DFT results

Within rev-vdW-DF2//r2SCAN+rVV10, the reaction C2H5O* + H2 → EtOH + H* at a full inhibitor layer of ethanol (bound by EtOH + OH* → C2H5O* + H2O; 5.6 per nm²) on OH-covered Cu₂O(100) (5.6 bridging OH per nm²), a model for native Cu oxide (1.43 nm² of surface per supercell) (remark: r2SCAN+rVV10 missed its lab check on layers' densities and losses; the gaseous product is hardly bound there) is found to have an energy of the adsorbed products relative to the separated reactants of 0.72 eV.
Within optB88-vdW//rev-vdW-DF2, CCHCCHCH(C)O* + O* → CCHCCCH(C)O* + OH* on Ru(10-15) (remark: not checked against measurements) is found to have a reaction energy E_rxn, non-interacting separate adsorbates of 0.65 eV.
Within rev-vdW-DF2, cyclo[C(CH₂CH₃)(O)CHCHCHCH]_ad → CH₃CH₂C(O)CHCHCHCH_ad on the (110) surface of Mo (remark: not checked against measurements) is found to have a reaction energy E_rxn, non-interacting separate adsorbates of -0.41 eV.
the reaction Ti(N(CH3)2)3(Cp)* → Ti(CH3NCH2)(N(CH3)2)2(Cp)* + H* on Al-terminated γ-TiAl(110) was studied in optB88-vdW//rev-vdW-DF2 (remark: this method puts whole depositions too far uphill), where its reaction energy E_rxn, non-interacting separate adsorbates equals -0.19 eV.
Within rev-vdW-DF2, SiH₂Cl₂* dissociation to SiHCl₂* and H* on the Ni/Si-terminated NiSi(111) surface with 2.6 preadsorbed Si atoms per nm² (slab area 1.16 × 10⁻¹⁴ cm² per cell) (remark: not checked against measurements) is found to have a reaction energy E_rxn, non-interacting separate adsorbates of -0.69 eV.
Within rev-vdW-DF2//r2SCAN+rVV10, the reaction [C2H3O2]* + Mo(NMe2)4 → NMe2* + [C2H3O2]Mo(NMe2)3 (Mo(NMe2)4 = tetrakis(dimethylamido)molybdenum) at a full inhibitor layer of acetic acid (bound by AcOH + OH* → C2H3O2* + H2O; 3.4 per nm²), less one molecule per cell, on amorphous SiO₂ with 4.1 OH/nm² (1.45 nm² of surface per supercell) (remark: not checked against measurements; one patch of a glass that a learned potential made; the slab has a lower form) is found to have an energy of the adsorbed products relative to the separated reactants of -0.70 eV and a reaction energy between isolated reactants and isolated products of -0.12 eV.
the reaction Al(CH3)* → Al* + CH3* on Al/Co-terminated CoAl(110) was studied in optB88-vdW//rev-vdW-DF2 (remark: this method puts whole depositions too far uphill), where its reaction energy E_rxn, non-interacting separate adsorbates equals 0.64 eV.
Within rev-vdW-DF2//r2SCAN+rVV10, the reaction O-AlMe2* + O → O-AlMe(CH2)* + OH (hydrogen abstraction by a radical; following O-H* + AlMe3 → O-AlMe2* + CH4; the grafted Al is bonded to one O and one OH of the surface) on hydroxylated α-Al₂O₃(0001) with 15.3 bridging OH/nm² (slab model with a 1.37 nm² lateral cell) (remark: not checked against measurements; its electronic state is in doubt) is found to have an energy change from separated reactants to products still adsorbed on the surface of -0.89 eV and an E_des (product) of 0.60 eV.
Within rev-vdW-DF2, the reaction Ti(CH3CH(CH3)O)3(NH2)* → Ti(CH3CH(CH3)OH)(CH3CH(CH3)O)2(NH)* on N/Ti-terminated TiN(100) (remark: this method puts whole depositions too far uphill) is found to have a reaction energy E_rxn, non-interacting separate adsorbates of 1.64 eV.
the reaction SiCl3N(CH3)2* → SiCl2N(CH3)2* + Cl* on Co/Si-terminated CoSi(100) was studied in r2SCAN+rVV10//rev-vdW-DF2 (remark: not checked against measurements; an adsorbed state has a lower form, perhaps behind a barrier; the slab's lower magnetic state isn't used), where its reaction energy E_rxn, non-interacting separate adsorbates equals -1.44 eV.
CH₃C(O)CC(CH₃)O(ads) → CH₃CCC(CH₃)O(ads) + O(ads) on Al-terminated RuAl(100) was studied in r2SCAN+rVV10//rev-vdW-DF2 (remark: not checked against measurements), where its reaction energy E_rxn, non-interacting separate adsorbates equals 0.63 eV.
Within ωB97M-V//r2SCAN+rVV10, the ligand transfer F* + AlCl(CH3)2 → CH3* + AlFCl(CH3), which hands CH3 to a top Hf atom (originally bonded to 5 F and 3 O; already with 2 CH3 in place of as many F) on fluorinated m-HfO₂(-111) with 18.3 F/nm² (periodic surface cell, 1.31 nm² in area) (remark: not checked against measurements; a surface atom is also pulled from its site; the starting surface has a lower form; the surface is metastable, as it has a lower form) is found to have a ΔE (separated reactants → separated products) of 1.17 eV, a reaction energy with products still adsorbed, relative to the separated reactants of -1.07 eV and a reaction energy of the product desorption step of 2.24 eV.
Within r2SCAN+rVV10//rev-vdW-DF2, the loss of one H atom from adsorbed CH₃N(CH₂)CH₃ to the Ir(111) surface, leaving CH₃N(CH)CH₃* and H* (remark: not checked against measurements) is found to have a reaction energy E_rxn, non-interacting separate adsorbates of -0.34 eV.
The reaction Ru(tmm)(CO)3 → Ru(tmm)(CO)2* + CO* (Ru(tmm)(CO)3 = tricarbonyl(trimethylenemethane)ruthenium) at a full inhibitor layer of ethanol (bound by EtOH → C2H5O* + ½ H2; 4.2 per nm²), less one molecule per cell, on bare Pt(111) surface (1.67 nm² of surface per supercell) was studied in rev-vdW-DF2//r2SCAN+rVV10 (remark: not checked against measurements), where its energy of the adsorbed products relative to the separated reactants equals -0.09 eV.
the reaction AlH2(iPr-amd)* → AlH(iPr-amd)* + H* on Co(0001) (iPr-amd: N,N'-diisopropylacetamidinate) was studied in r2SCAN+rVV10//rev-vdW-DF2 (remark: this method puts whole depositions too far uphill), where its reaction energy E_rxn, non-interacting separate adsorbates equals 0.18 eV.
Within r2SCAN on r2SCAN+rVV10 geometries, the reaction Si-N + HF → Si-F + H-N of one molecule with one Si-N bond in amorphous Si₃N₄ network (one bond selected for low E_TS, r = 1.66 Å, CN(attacked Si) = 4 N, CN(leaving N) = 3 Si, θ(Si–N–Si) = 113° and 121° relative to the bond) (remark: the same calculation in r2SCAN+rVV10 missed its lab check on reaction energies; a learned potential made the glass; the attacked bond doesn't fully break) is found to have an overall reaction energy from the free gas molecule and guest-free glass to the product (negative if downhill) of -1.53 eV.